transition-state theory on rev-vdW-DF2//r2SCAN+rVV10 predicts that the reaction RuO4 → RuO3* + O* on Cu(100) bearing 0.5 ML of fourfold-hollow Cl in a centred (2×2) arrangement (1.01 nm² cell, gas at 10 Pa) (remark: this method missed its lab check on sticking probabilities; a higher saddle may lie on the way; other bonds change too; the saddle may be that of another motion; with estimated vibrations) has a decadic logarithm of the rate coefficient in s⁻¹ for reaction out of the adsorbed state at 250 °C of 2.5.

transition-state theory on r2SCAN+rVV10 predicts that the reaction Hf(NMe2)4 → C8H23HfN4* + H* (by C-H scission; Hf(NMe2)4 = tetrakis(dimethylamido)hafnium) at a full inhibitor layer of aniline (bound by aniline → C6H6N* + H*; 4.5 per nm²), less one molecule per cell, on bare C54-TiSi2(001) (1.57 nm² cell, gas at 10 Pa) (remark: not checked against measurements; other bonds change too; the inhibitors move aside, over an unknown barrier; the slab has a lower form; with estimated vibrations) has a decadic logarithm of the rate coefficient in s⁻¹ for reaction out of the adsorbed state at 250 °C of -10.4.